{"formula": "In₄TeSeS₂", "sg": "Pm, No. 6", "case": "sheet, 1 layer thick", "xc": "r2SCAN+D3(BJ)", "CBM effective mass [m_e]": 0.23}
{"formula": "PbSiGeC", "sg": "I2₁2₁2₁, No. 24", "xc": "vdW-DF-cx", "DOS within ~0.4 eV of EF [states/eV per atom]": 0.103}
{"formula": "nevskite (bismuth monoselenide)", "sg": "P3̄m1, No. 164", "case": "neutral point defect V_{Bi} (site 3 of 3), 36-atom host supercell, Se-rich regime", "xc": "PBE+D3(BJ)", "ΔEf [eV]": 1.7}
{"formula": "chromous bromide", "sg": "C2/m, No. 12", "case": "sheet, 1 layer thick", "xc": "LDA", "remark": "not the ground state", "VBM depth below vacuum [eV]": 5.0}
{"formula": "ordered LiMg₀.₅Cd₀.₅", "sg": "Fm3̄m, No. 225", "case": "(110) face, 4.7 Å thick film", "xc": "PBE", "surface energy γ [J/m^2]": 0.6}
{"formula": "tripotassium phosphide", "sg": "P6₃/mmc, No. 194", "case": "(0001) face, 9.7 Å thick film", "xc": "PBEsol", "EA [eV]": 1.6}
{"formula": "ordered MgS₀.₅Se₀.₅", "sg": "R3m, No. 160", "case": "(112̄0) face, 6.2 Å thick film", "xc": "r2SCAN", "VBM depth below vacuum [eV]": 6.2}
{"formula": "ordered AgBr₀.₅I₀.₅", "sg": "R3m, No. 160", "case": "point defect Se_{Br}, 1/7 substitution", "xc": "PBEsol", "unit-cell parameter a [Å]": 4.448, "lattice constant c [Å]": 21.59, "mean dopant–neighbour distance over the 4 closest atoms [Å]": 2.507, "ΔV_atom/V_atom [%]": -1.163}
{"formula": "ordered MoS₀.₅Se₁.₅", "sg": "P1̄, No. 2", "case": "neutral point defect Moᵢ, 24 atoms/cell", "xc": "rev-vdW-DF2", "maximum change in position of a host atom [Å]": 0.184}
{"formula": "AlCl₃", "case": "neutral Al-on-Cl antisite defect in a sheet, calculated in a cell of 32 atoms", "xc": "HSE06@PBE", "remark": "doubtful", "calculated largest energy gap near the Fermi level [eV]": 2.576}
{"formula": "MgSn₂O₃", "sg": "P2₁/m, No. 11", "case": "point defect Ga_{Mg}, 1/4 substitution", "xc": "MACE-MPA-0+D3(BJ) (machine-learned potential)", "energy of substitution [eV]": 2.2}
{"formula": "MgCdZnO₃", "sg": "P2₁/m, No. 11", "case": "point defect Cu_{Cd}, 1/4 substitution", "xc": "PBEsol", "net μ_spin per cell [Bohr magnetons]": 0.999, "largest on-site spin moment [Bohr magnetons]": 0.543}